Computed values

According to PBEsol, Ca2LaN4Ta (I-4m2) (at 6 GPa) has an a of 4.655 angstrom, a c lattice constant of 10.01 angstrom, a density ρ of 6.985 g/cm3, an average nearest-neighbor distance of 2.227 angstrom and an average nearest-neighbor distance at the 4-coordinate Ca site of 2.352 angstrom.